Computed values

Compound, Space group, Case, Functional, Remark, Result
γ-InSe, -, "Li interstitial, μ_i = μ_i(pure element) for every species", rev-vdW-DF2 with HSE06 band edges, a lower state may be missing; not checked against measurements, formation energy with Fermi level in mid gap -1.30 eV; most stable charge with Fermi level in mid gap 1 e
clausthalite (PbSe), -, "C interstitial, μ_i = μ_i(pure element) for every species", rev-vdW-DF2 with HSE06 band edges, a lower state may be missing; not checked against measurements, formation energy with Fermi level in mid gap 4.68 eV; most stable charge with Fermi level in mid gap 0.00 e
rhombohedral perovskite LaAlO3, -, "F interstitial, μ_i = μ_i(pure element) for every species", r²SCAN with HSE06 band edges, a lower state may be missing; not checked against measurements, formation energy with Fermi level in mid gap 0.84 eV; most stable charge with Fermi level in mid gap -1 e
BiSbTe3, #10, "Gd-on-Sb substitution, ordered alloy, elemental reference states for all atomic chemical potentials", r²SCAN+rVV10 with HSE06 band edges, an unsure finite-size correction; the guest's 4f shell is frozen; not checked against measurements, formation energy with Fermi level in mid gap -3.61 eV; most stable charge with Fermi level in mid gap 0.00 e
orthorhombic Sb2Se3, Pnma, "interstitial Ag, with the pure elements as reservoirs", DFT-HSE06, a lower state may be missing; not checked against measurements, formation energy with Fermi level in mid gap 0.47 eV; most stable charge with Fermi level in mid gap 1 e; formation energy with Fermi level at valence band top (charge +3) -0.81 eV; formation energy with Fermi level at valence band top (charge +1) -0.25 eV; formation energy with Fermi level at valence band top (charge -1) 2.15 eV
Dy2O3, Ia-3, "interstitial Al, in the growth that favours it most, with chemical potentials relative to the elements of -0.28 eV for Al", r²SCAN with HSE06 band edges, a lower state may be missing; an unsure finite-size correction; the guest's 4f shell is frozen; not checked against measurements, formation energy with Fermi level in mid gap -0.70 eV
ordered Mg0.125Zn0.875Se, #216, "S-on-Se substitution, ordered alloy, 16e site, 3 Zn + 1 Mg neighbours at a mean 2.47 Å, pure elements as reservoirs", r²SCAN with HSE06 band edges, not checked against measurements, formation energy with Fermi level in mid gap -0.27 eV; most stable charge with Fermi level in mid gap 0.00 e
ordered Ga0.5Al0.5Sb, #115, "Pt interstitial, ordered alloy, elemental reference states for all atomic chemical potentials", rev-vdW-DF2 with HSE06 band edges, a lower state may be missing; not checked against measurements, formation energy with Fermi level in mid gap 0.85 eV; most stable charge with Fermi level in mid gap 0.00 e
rhombohedral YOF, -, "Br-on-F substitution, μ_i = μ_i(pure element) for every species", rev-vdW-DF2 with HSE06 band edges, not checked against measurements, formation energy with Fermi level in mid gap 5.99 eV; most stable charge with Fermi level in mid gap 0.00 e
ordered In0.75Al0.25As, #215, "Mn interstitial, ordered alloy, elemental reference states for all atomic chemical potentials", r²SCAN+rVV10 with HSE06 band edges, a lower state may be missing; not checked against measurements, formation energy with Fermi level in mid gap 0.43 eV; most stable charge with Fermi level in mid gap 2 e
Zn2SnO4, P4122, "C on Sn's site, with the pure elements as reservoirs", rev-vdW-DF2 with HSE06 band edges, not checked against measurements, formation energy with Fermi level in mid gap 3.27 eV; most stable charge with Fermi level in mid gap 0.00 e
bixbyite Sc2O3, -, "Mo interstitial, μ_i = μ_i(pure element) for every species", DFT-HSE06, a lower state may be missing; a hybrid suits this metal reservoir poorly; not checked against measurements, formation energy with Fermi level in mid gap 3.54 eV; most stable charge with Fermi level in mid gap 3 e; formation energy with Fermi level at valence band top (charge +5) -8.01 eV; formation energy with Fermi level at valence band top (charge +4) -6.68 eV; formation energy with Fermi level at valence band top (charge +3) -5.03 eV; formation energy with Fermi level at valence band top (charge +2) -2.12 eV
As2Se3, #12, "Au interstitial, μ_i = μ_i(pure element) for every species", DFT-HSE06, a lower state may be missing; not checked against measurements, formation energy with Fermi level in mid gap 0.94 eV; most stable charge with Fermi level in mid gap 1 e; formation energy with Fermi level at valence band top (charge +3) 0.24 eV; formation energy with Fermi level at valence band top (charge +1) 0.43 eV; formation energy with Fermi level at valence band top (charge -1) 1.79 eV
AlSb, #216, "Mn interstitial, μ_i = μ_i(pure element) for every species", r²SCAN+rVV10 with HSE06 band edges, a lower state may be missing; not checked against measurements, formation energy with Fermi level in mid gap 1.66 eV; most stable charge with Fermi level in mid gap 1 e
trigonal LiNbO3, -, "Pt-on-Li substitution, best-case growth conditions for incorporation, μ_Pt = 0 eV and μ_Li = -3.24 eV with the elemental standard states as zero", r²SCAN with HSE06 band edges, not checked against measurements, formation energy with Fermi level in mid gap 0.47 eV
galena (PbS), Fm-3m, "Li on Pb's site, with the pure elements as reservoirs", r²SCAN+rVV10 with HSE06 band edges, not checked against measurements, formation energy with Fermi level in mid gap -1.02 eV; most stable charge with Fermi level in mid gap -1 e
ferroelectric LiTaO3, -, "Ag interstitial, μ_i = μ_i(pure element) for every species", DFT-HSE06, a lower state may be missing; the guest may have taken a host atom's site; not checked against measurements, formation energy with Fermi level in mid gap 2.10 eV; most stable charge with Fermi level in mid gap 1 e; formation energy with Fermi level at valence band top (charge +4) -4.48 eV; formation energy with Fermi level at valence band top (charge +3) -3.64 eV; formation energy with Fermi level at valence band top (charge +2) -2.21 eV; formation energy with Fermi level at valence band top (charge +1) -0.61 eV
ordered In0.5Al0.5P, #115, "Fe-on-In substitution, μ_i = μ_i(pure element) for every species", DFT-HSE06, a hybrid suits this metal reservoir poorly; not checked against measurements, formation energy with Fermi level in mid gap 0.52 eV; most stable charge with Fermi level in mid gap -1 e; formation energy with Fermi level at valence band top (charge 0) 0.92 eV; formation energy with Fermi level at valence band top (charge -1) 1.66 eV
ordered Hf0.5Zr0.5O2, #4, "Cd-on-Zr substitution, ordered alloy, elemental reference states for all atomic chemical potentials", rev-vdW-DF2 with HSE06 band edges, not checked against measurements, formation energy with Fermi level in mid gap 7.30 eV; most stable charge with Fermi level in mid gap -2 e
B20 RuSi, -, "Pt interstitial, μ_i = μ_i(pure element) for every species", r²SCAN with HSE06 band edges, an unsure finite-size correction; a lower state may be missing; not checked against measurements, formation energy with Fermi level in mid gap 5.21 eV; most stable charge with Fermi level in mid gap 0.00 e